compound; space group; functional; result
Na2SnTeO6; P2_1/c; r2SCAN, averaged at 300 K; direction-averaged hole mass 4.55 m_e
CrPS; Pmn2_1; r2SCAN+rVV10, averaged at 300 K; direction-averaged hole mass 0.56 m_e
CuIn3S5; C222; a calculation of effective masses (r2SCAN on HSE06+D3's structure, without spin-orbit coupling); "direction-averaged hole mass 1.57 m_e; electron effective mass for density of states calculations 0.19 m_e; smallest principal value of the conduction-band effective mass tensor 0.20 m_e; heaviest principal electron mass 0.22 m_e; interband spacing to the next-higher band at the electron band edge 1.48 eV; m*_DOS,h 3.96 m_e"
NaSr2SbO; Pmma; r2SCAN, averaged at 300 K; direction-averaged hole mass 0.45 m_e
MgP4; P2_1/c; r2SCAN, averaged at 300 K; direction-averaged hole mass 0.50 m_e
Mn3Ge2Te5; P-3m1; r2SCAN+rVV10, averaged at 300 K; direction-averaged hole mass 0.40 m_e
CuBe2GaSe4; I-4; r2SCAN, averaged at 300 K; direction-averaged hole mass 0.83 m_e
MgGa2Ge2O8; Cmce; r2SCAN, averaged at 300 K; direction-averaged hole mass 2.48 m_e
Na3Ge3AsP2; P3m1; r2SCAN, averaged at 300 K; direction-averaged hole mass 0.45 m_e
As2Xe; P6_3/mmc; r2SCAN+D4, averaged at 300 K; direction-averaged hole mass 0.98 m_e
MoTeBr; P-1; a calculation of effective masses (r2SCAN on HSE06+D3's structure, without spin-orbit coupling); "direction-averaged hole mass 1.61 m_e; electron effective mass for density of states calculations 1.66 m_e; smallest principal value of the conduction-band effective mass tensor 0.61 m_e; heaviest principal electron mass 3.01 m_e; interband spacing to the next-higher band at the electron band edge 0.45 eV; m*_DOS,h 2.35 m_e"
GaSbO4; Cmmm; a calculation of effective masses (r2SCAN on HSE06's structure, without spin-orbit coupling); "direction-averaged hole mass 1.48 m_e; electron effective mass for density of states calculations 0.25 m_e; smallest principal value of the conduction-band effective mass tensor 0.23 m_e; heaviest principal electron mass 0.31 m_e; interband spacing to the next-higher band at the electron band edge 4.22 eV; m*_DOS,h 1.46 m_e"
CaY2H4O2; Imm2; r2SCAN, averaged at 300 K; direction-averaged hole mass 0.69 m_e
BaPb3SnS5; R3m; r2SCAN+rVV10, averaged at 300 K; direction-averaged hole mass 0.36 m_e
Sr2GaN2I; R-3m; r2SCAN+rVV10, averaged at 300 K; direction-averaged hole mass 5.46 m_e
LaCu3Se3; P-31m; a calculation of effective masses (r2SCAN on HSE06's structure, without spin-orbit coupling); "direction-averaged hole mass 0.68 m_e; electron effective mass for density of states calculations 2.43 m_e; smallest principal value of the conduction-band effective mass tensor 0.96 m_e; heaviest principal electron mass 1.26 m_e; interband spacing to the next-higher band at the electron band edge 0.32 eV; m*_DOS,h 1.28 m_e"
In5Cr3O12; I2_13; r2SCAN+U, averaged at 300 K; direction-averaged hole mass 34.14 m_e
LiCuThI6; R3; r2SCAN+rVV10, averaged at 300 K; direction-averaged hole mass 2.24 m_e
K2RhInH6; Fm-3m; r2SCAN, averaged at 300 K; direction-averaged hole mass 0.08 m_e
α-MnS; -; r2SCAN+rVV10, averaged at 300 K; direction-averaged hole mass 0.43 m_e
CaMn5As4; C2/m; r2SCAN, averaged at 300 K; direction-averaged hole mass 0.39 m_e
Sr6Si2NH; R-3; r2SCAN, averaged at 300 K; direction-averaged hole mass 0.41 m_e
NbO2Cl; P2_1/m; a calculation of effective masses (r2SCAN on HSE06+D3's structure, without spin-orbit coupling); "direction-averaged hole mass 4.58 m_e; electron effective mass for density of states calculations 1.06 m_e; smallest principal value of the conduction-band effective mass tensor 0.54 m_e; heaviest principal electron mass 5.80 m_e; interband spacing to the next-higher band at the electron band edge 0.31 eV; m*_DOS,h 9.23 m_e"
PbV2O6; R3m; r2SCAN, averaged at 300 K; direction-averaged hole mass 1.22 m_e
Pb2WO5; C2/c; r2SCAN, averaged at 300 K; direction-averaged hole mass 1.47 m_e
CsCa2V3O10; P4/mmm; r2SCAN, averaged at 300 K; direction-averaged hole mass 3.85 m_e
GaGe2Te; R3m; r2SCAN+D4, averaged at 300 K; direction-averaged hole mass 0.25 m_e
ThNI; P4/nmm; r2SCAN+rVV10, averaged at 300 K; direction-averaged hole mass 1.24 m_e
ZrIrBi; F-43m; r2SCAN+D4, averaged at 300 K; direction-averaged hole mass 0.55 m_e
LaSI; R-3m; a calculation of effective masses (r2SCAN on HSE06+D3's structure, without spin-orbit coupling); "direction-averaged hole mass 0.96 m_e; electron effective mass for density of states calculations 3.86 m_e; smallest principal value of the conduction-band effective mass tensor 0.96 m_e; heaviest principal electron mass 17.88 m_e; interband spacing to the next-higher band at the electron band edge 0.79 eV; m*_DOS,h 0.91 m_e"
LaMg2I7; C2/m; a calculation of effective masses (r2SCAN on HSE06+D3's structure, without spin-orbit coupling); "direction-averaged hole mass 1.57 m_e; electron effective mass for density of states calculations 1.43 m_e; smallest principal value of the conduction-band effective mass tensor 0.70 m_e; interband spacing to the next-higher band at the electron band edge 0.18 eV; m*_DOS,h 2.47 m_e; smallest principal effective mass of holes 0.84 m_e"
CuZn2AlS4; I-4; r2SCAN, averaged at 300 K; direction-averaged hole mass 1.43 m_e